Task: estimate the r2SCAN result for Zn3MgF8 (Immm).
Answer: Zn–neighbour distance averaged over the 6 closest atoms 2.031 Å

Task: estimate the PBEsol result for SnCdZnO4 (Pmc2_1).
Answer: Zn–neighbour distance averaged over the 6 closest atoms 2.207 Å